1. (001) tetragonal Cu₂As surface (P4/nmm, tetragonal), 17.8 Å film: DFT-PBE nearest-neighbor distance averaged over all atoms 2.527 angstrom, film thickness t from the outermost nuclear positions 15.59 angstrom, minimum atomic pair distance r_min 2.448 angstrom
2. monoclinic ordered Bi₂S₁.₅Se₁.₅ (C2/m, monoclinic), 2D slab, 2 layers: PBE+D3 ionization potential (IP) 5.84 eV
3. TiNiSi2 (Pmn21), (100) surface, 5.7 Å film: DFT-r2SCAN (remark: doubtful: it includes the strain energy of another functional's geometry) surface energy σ 1.55 J/m^2
4. LiNiOS (P3m1), (11-20) surface, 4.5 Å film: DFT-PBEsol DOS within ~0.2 eV of EF 0.671 states/eV per atom
5. rhombohedral GeBiSbTe₄ (R3m, rhombohedral), 2D slab, 2 layers: rev-vdW-DF2 (remark: doubtful) WF 5.37 eV
6. MnCoNi6 (P4/mmm), neutral Ni-on-Mn antisite, 32-atom cell, from the pure elements: DFT-r2SCAN (remark: doubtful: it includes the strain energy of another functional's geometry) energy of formation 1.03 eV
7. Zr2N (P42/mnm), neutral Zr vacancy, 24-atom cell, Zr-rich: DFT-PBE (remark: doubtful: it includes the strain energy of another functional's geometry) energy of formation 3.70 eV
8. α-nickel monosulfide, Au_Ni center, 5.56% Au: DFT-PBEsol DOS within ~0.4 eV of EF 0.702 states/eV per atom
9. monoclinic ordered Al₀.₆In₀.₄As₀.₆Sb₀.₄ (Cm, monoclinic): DFT-PBEsol me* 0.05 m_e
10. orthorhombic lead(II) bromide (Pnma, orthorhombic), 2D slab, 1 layer: HSE06@PBE calculated band-gap energy 3.65 eV
11. tetragonal ordered PbS₀.₈Se₀.₂ (I4/mmm, tetragonal): DFT (LDA) second-order elastic constant C44 18.62 GPa, polycrystalline Poisson's ratio ν (Hill average) 0.276, speed of sound (longitudinal, polycrystalline) 3.644 km/s, transverse acoustic velocity vT in polycrystalline form 2.026 km/s, Debye characteristic temperature from elastic data 228.0 K
12. (001) cubic NaBiSe₂ surface (Fd3̄m, cubic), 9.1 Å film: DFT-PBE ionization potential (IP) 4.83 eV